DFT results

| compound | space group | system | method | remark | ⁵⁵Mn NQCC (eQV_zz/h) [MHz] | ηQ |
|---|---|---|---|---|---|---|
| wurtzite GaN | P63mc | Mn on Ga's site next to Si on Ga's site, charge +1, spin 2, about Cs symmetry, nucleus: Mn with 4 N at 1.94 to 2.09 Å, part of the defect and with the most spin | HSE06 | not checked against measurements | 49.4 | 0.49 |